DFT results

PBEsol gives a (010)-oriented surface of monoclinic copper mercury oxide (CuHgO₂) [C2/m] (4.5-Å-thick slab) a net magnetization of 0.08 μB per atom.
r²SCAN+rVV10 predicts that a (110)-oriented surface of tetragonal Y₃Co₂Ni intermetallic [P4/mmm] (9.4-Å-thick slab) has a net magnetization of 0.21 μB per atom.